| compound | case | theory | remark | lower limit of log10 of the uptake rate on Ru(0001) over that on SiOCH (150 °C) | lower limit of log10 of the uptake rate on Ru(0001) over that on SiOCH (250 °C) | lower limit of log10 of the uptake rate on Ru(0001) over that on SiOCH (350 °C) | upper limit of log10 of the uptake rate on Ru(0001) over that on SiOCH (150 °C) | upper limit of log10 of the uptake rate on Ru(0001) over that on SiOCH (250 °C) | upper limit of log10 of the uptake rate on Ru(0001) over that on SiOCH (350 °C) |
|---|---|---|---|---|---|---|---|---|---|
| clean Ru(0001) vs. SiOCH modelled as methylated a-SiO2 with 2.8 Si-CH3/nm² and 1.4 OH/nm² | initial uptake of tricarbonyl(1,3-cyclohexadiene)ruthenium after the inhibitor (dimethylamino)trimethylsilane (100 Pa; a full layer wherever it stays), precursor pressure of 10 Pa | transition-state theory on r²SCAN+rVV10 (no better than guessing on published processes) | this method missed its lab check on sticking probabilities; first steps on ideal surfaces, not a film's selectivity; one patch of a glass that a learned potential made; the limits are for a further step that takes 1 s or no time; the slab may have a lower form; this approach missed its lab check on selectivity; uptake on Ru(0001) is rough; uptake on SiOCH may be too low | 18.1 | 14.6 | 12.1 | 46.6 | 37.8 | 31.9 |